Calculated properties

With MACE-MPA-0 (machine-learned potential), we obtain for a (010)-oriented surface of GaCo₄Y₄ (space group No. 12) (slab thickness = 8.0 Å) a specific surface energy of 1.24 J/m^2.
Experiment gives bulk Te (P3121) a band gap of 0.34 eV (bulk). With TASK, we obtain for a (010)-oriented surface of Te (space group No. 19) (slab thickness = 17.0 Å) a theoretical energy gap of 0.58 eV.
With SG4, we obtain for the point defect Vac_{Ge}× (6-fold site) in NiSrGe₃ (space group No. 107) (25-site supercell) an average DOS within approximately ±0.4 eV of the Fermi level of 0.396 states/eV per atom.
Calculations on AgSnBi (space group R-3m) with SG4 yield an average DOS within approximately ±0.2 eV of the Fermi level of 0.297 states/eV per atom.
Calculations on a (010)-oriented surface of BiInO₄ (space group No. 65) (slab thickness = 10.6 Å) with GGA-PBEsol yield a valence band maximum below the vacuum level of 7.35 eV.
Calculations on Ga₄InAs₄Sb (space group No. 44) with HSE yield a heat of formation of -0.37 eV atom⁻¹.
With r2SCAN-L, we obtain for the point defect Cu_{Ni} in BiNiTe (space group No. 31) (1-in-8 replacement) an average DOS within approximately ±0.4 eV of the Fermi level of 0.504 states/eV per atom.
Calculations on the point defect As_{Ga} in alpha-GaN (1-in-18 replacement) with r²SCAN yield a ΔE_sub of 4.42 eV.